Simulation summary

Task: estimate the r²SCAN+SOC result for free carriers (electrons) in potassium magnesium chloride (P4/mbm).
Answer: Seebeck coefficient at 900 K and a carrier concentration of 1e+18 cm⁻³ -526 uV/K, Seebeck coefficient at 900 K and a carrier concentration of 1e+19 cm⁻³ -330 uV/K and Seebeck coefficient at 900 K and a carrier concentration of 1e+20 cm⁻³ -150 uV/K

Task: estimate the r²SCAN+SOC result for holes in CuHg2AlSe4 (I-4) (remark: The undoped crystal's own electrons and holes change the coefficient by 10 μV/K or more up to 10¹⁸ per cm³ at 300 K, up to 10¹⁹ at 600 K and up to 10²⁰ at 900 K, and the second set's often at heavier doping and lower temperature too. Those values, of which some even have their sign reversed, hang on the gap, and on giving electrons and holes the same relaxation time. r2SCAN usually makes a gap too narrow. HSE06 gives these bands a gap of 0.82 eV).
Answer: Seebeck coefficient at 900 K and a carrier concentration of 1e+18 cm⁻³ -86 uV/K, Seebeck coefficient at 900 K and a carrier concentration of 1e+19 cm⁻³ -29 uV/K, Seebeck coefficient at 900 K and a carrier concentration of 1e+20 cm⁻³ 283 uV/K and Seebeck coefficient at 900 K and a carrier concentration of 1e+21 cm⁻³ 172 uV/K

Q: What does HSE06+SOC give for free carriers (electrons) in chalcopyrite CuBS2?
A: The Seebeck coefficient at 900 K and a carrier concentration of 1e+18 cm⁻³ is -560 uV/K, the Seebeck coefficient at 900 K and a carrier concentration of 1e+19 cm⁻³ is -365 uV/K, the Seebeck coefficient at 900 K and a carrier concentration of 1e+20 cm⁻³ is -199 uV/K and the Seebeck coefficient at 900 K and a carrier concentration of 1e+21 cm⁻³ is -99 uV/K.

Task: estimate the r²SCAN+SOC result for holes in CaO2 (I4/mmm).
Answer: Seebeck coefficient at 900 K and a carrier concentration of 1e+18 cm⁻³ 861 uV/K, Seebeck coefficient at 900 K and a carrier concentration of 1e+19 cm⁻³ 663 uV/K, Seebeck coefficient at 900 K and a carrier concentration of 1e+20 cm⁻³ 465 uV/K and Seebeck coefficient at 900 K and a carrier concentration of 1e+21 cm⁻³ 269 uV/K

Task: estimate the r²SCAN+SOC result for free holes in Al4CON2 (I-42m).
Answer: Seebeck coefficient at 900 K and a carrier concentration of 1e+18 cm⁻³ 744 uV/K, Seebeck coefficient at 900 K and a carrier concentration of 1e+19 cm⁻³ 546 uV/K, Seebeck coefficient at 900 K and a carrier concentration of 1e+20 cm⁻³ 350 uV/K and Seebeck coefficient at 900 K and a carrier concentration of 1e+21 cm⁻³ 166 uV/K

Task: estimate the HSE06+SOC result for electrons in MgSb4Se7 (C2/m).
Answer: Seebeck coefficient at 900 K and a carrier concentration of 1e+18 cm⁻³ -280 uV/K, Seebeck coefficient at 900 K and a carrier concentration of 1e+19 cm⁻³ -272 uV/K and Seebeck coefficient at 900 K and a carrier concentration of 1e+20 cm⁻³ -126 uV/K

Q: What does HSE06+SOC give for electrons in In2SiS3 (P-1)?
A: The Seebeck coefficient at 900 K and a carrier concentration of 1e+18 cm⁻³ is -677 uV/K, the Seebeck coefficient at 900 K and a carrier concentration of 1e+19 cm⁻³ is -479 uV/K, the Seebeck coefficient at 900 K and a carrier concentration of 1e+20 cm⁻³ is -285 uV/K and the Seebeck coefficient at 900 K and a carrier concentration of 1e+21 cm⁻³ is -112 uV/K.

Q: What does HSE06+SOC give for free holes in GeB4O7 (Pmn21)?
A: The Seebeck coefficient at 900 K and a carrier concentration of 1e+18 cm⁻³ is 774 uV/K, the Seebeck coefficient at 900 K and a carrier concentration of 1e+19 cm⁻³ is 575 uV/K, the Seebeck coefficient at 900 K and a carrier concentration of 1e+20 cm⁻³ is 379 uV/K and the Seebeck coefficient at 900 K and a carrier concentration of 1e+21 cm⁻³ is 197 uV/K.

Q: What does HSE06+SOC give for free carriers (electrons) in ZnC8O4F4·4H2O (P-1) (remark: The electrons are so heavy that they may hop rather than move in bands, which the calculation assumes)?
A: The Seebeck coefficient at 900 K and a carrier concentration of 1e+18 cm⁻³ is -746 uV/K, the Seebeck coefficient at 900 K and a carrier concentration of 1e+19 cm⁻³ is -548 uV/K, the Seebeck coefficient at 900 K and a carrier concentration of 1e+20 cm⁻³ is -349 uV/K and the Seebeck coefficient at 900 K and a carrier concentration of 1e+21 cm⁻³ is -141 uV/K.

Task: estimate the HSE06 result for free holes in Pt3PrB (P4mm).
Answer: Seebeck coefficient at 900 K and a carrier concentration of 1e+18 cm⁻³ 1 uV/K, Seebeck coefficient at 900 K and a carrier concentration of 1e+19 cm⁻³ 1 uV/K, Seebeck coefficient at 900 K and a carrier concentration of 1e+20 cm⁻³ 2 uV/K and Seebeck coefficient at 900 K and a carrier concentration of 1e+21 cm⁻³ 6 uV/K

Q: What does r²SCAN+SOC give for free holes in HgAg2SiTe3Se (Cm) (remark: The undoped crystal's own electrons and holes change the coefficient by 10 μV/K or more up to 10¹⁸ per cm³ at 600 K and up to 10¹⁹ at 900 K, and the second set's often at heavier doping and lower temperature too. Those values, of which some even have their sign reversed, hang on the gap, and on giving electrons and holes the same relaxation time. r2SCAN usually makes a gap too narrow. HSE06 gives these bands a gap of 0.83 eV)?
A: The Seebeck coefficient at 900 K and a carrier concentration of 1e+18 cm⁻³ is -111 uV/K, the Seebeck coefficient at 900 K and a carrier concentration of 1e+19 cm⁻³ is 271 uV/K, the Seebeck coefficient at 900 K and a carrier concentration of 1e+20 cm⁻³ is 241 uV/K and the Seebeck coefficient at 900 K and a carrier concentration of 1e+21 cm⁻³ is 114 uV/K.

Q: What does HSE06+SOC give for free holes in TaCu3Te2Se2 (Cmm2)?
A: The Seebeck coefficient at 900 K and a carrier concentration of 1e+18 cm⁻³ is 572 uV/K, the Seebeck coefficient at 900 K and a carrier concentration of 1e+19 cm⁻³ is 377 uV/K, the Seebeck coefficient at 900 K and a carrier concentration of 1e+20 cm⁻³ is 206 uV/K and the Seebeck coefficient at 900 K and a carrier concentration of 1e+21 cm⁻³ is 112 uV/K.